DFT results

According to DFT-PBEsol, TlPS$_{2}$Se$_{2}$ (space group P1) (keeping the InPS$_{2}$Se$_{2}$ lattice) (remark: without LO-TO splitting) has a highest zone-center phonon frequency of 523 cm⁻¹.
At the BEEF-vdW level, HgAg$_{2}$GeS$_{2}$Te$_{2}$ (space group Fmm2) shows a formation energy of -0.13 eV per atom.
At the DFT-r2SCAN level, tetragonal platinum(II) oxide shows a bulk modulus of 211 GPa.
According to DFT-HSE06, B1 zinc oxide has a calculated band gap of 2.65 eV. Experimentally, ZnO (P63mc) has a band gap of 3.34 eV.
According to DFT-HSE06, tetragonal ordered Cd₀.₅Hg₀.₅TlCl (space group P4̄m2) has a volume of 31.6 Å³ per atom.
According to vdW-DF-C09, Pb$_{4}$SSe$_{2}$Te (space group R3m) (+1.5% isotropic strain within the (11$\bar{2}$0) plane) has an energy relative to the unstrained cell of 3.946 meV/atom and a mean in-plane stress, positive in tension of 1.383 GPa.
At the PET-MAD-S 1.6 (machine-learned potential) level, Ga2B3As3Sb2 (space group Imm2) shows a shear modulus (Hill average) of 64.98 GPa, a Young's modulus (Hill average) of 157.6 GPa, a Poisson's ratio (Hill average) of 0.212, a Vickers hardness (empirical estimate) of 9.812 GPa, a longitudinal speed of sound in a polycrystal of 5.616 km/s and a transverse speed of sound in a polycrystal of 3.394 km/s.
According to DFT-PBEsol, WMoRh2 (space group Pmmm) has a density of states within about 0.2 eV of the Fermi level of 0.509 states/eV per atom, a shear modulus (Hill average) of 166.8 GPa, a Young's modulus (Hill average) of 424.4 GPa, a Drude plasma energy (mean over directions) of 7.088 eV, a resistivity times mean free path, ρλ (mean over directions) of 7.583 10⁻¹⁶ Ω m² and a Poisson's ratio (Hill average) of 0.272.
At the DFT-r2SCAN level, the titanium platinum sulfide TiPt$_{2}$S$_{6}$ (space group C2/m) shows a hole mass (harmonic mean over directions) of 1.188 m_e.
According to HLE17, Al3NP2 (space group P63mc) has a mean electron effective mass of 0.23 electron masses.
At the DFT-PBEsol level, gadolinium oxyselenide (space group P$\bar{3}$m1) shows a net magnetic moment of 2.80 μB per atom.
According to DFT-r2SCAN, InAlGa2P2Bi2 (space group Amm2) has a mean distance from Al to its 4 nearest neighbours of 2.595 Å.
At the SCAN0 level, the strontium aluminum vanadium oxide Sr$_{2}$AlVO$_{6}$ (space group Fm$\bar{3}$m) shows a volume of 10.7 Å³ per atom.
At the DFT-r2SCAN level, the molybdenum titanium carbide MoTi$_{3}$C$_{4}$ (space group I4/mmm) shows a formation energy of -0.84 eV per atom.
According to PBEsol+DMFT, the calcium iron silver oxide Ca$_{2}$FeAgO$_{6}$ (space group R$\bar{3}$) (keeping the Sr$_{2}$FeAgO$_{6}$ lattice) has a calculated band gap of 0.00 eV.
According to HSE06+BSE, lithium cyanamide (space group R$\bar{3}$m) has a binding energy of the lowest direct exciton of 1.351 eV and a refractive index at 589 nm with excitons of 1.881.